DFT results

We ran r2SCAN on a neutral missing Zn atom (v_Zn) (next to 6 Pt, 2 Rh and 4 Zn) in monoclinic Pt₅RhZn₆ [No. 10] (cell size N_atoms = 24) and found that its density of states within about 0.4 eV of the Fermi level is 0.321 states/eV per atom.
We ran PET-OMAD-S (machine-learned potential) on Ge on the Al site (Ge_Al) (next to 8 Al and 4 Cu) in monoclinic Al₇Cu [No. 8] (1/42 substitution) and found that its substitution energy is 0.26 eV.